Simulation summary

## α-alumina [R-3c], C substitutional on Al (CAl), charge +2, spin 1/2, about C1 symmetry, nucleus: Al with 6 O at 1.85 to 1.97 Å, 3.36 Å from the atom with the most spin
HSE06 results
remark: the isotropic part lacks core polarization
isotropic component of the aluminum-27 hyperfine interaction: -5.38 MHz
²⁷Al anisotropic hyperfine constant b (A∥ = a + 2b): 0.47 MHz

## wurtzite AlN [P63mc], As on N's site, charge +3, spin 1/2, about C1 symmetry, nucleus: Al with 4 N at 1.87 to 1.97 Å, 3.13 Å from the atom with the most spin
HSE06 results
remark: the isotropic part lacks core polarization
isotropic component of the aluminum-27 hyperfine interaction: 10.1 MHz
²⁷Al anisotropic hyperfine constant b (A∥ = a + 2b): 1.20 MHz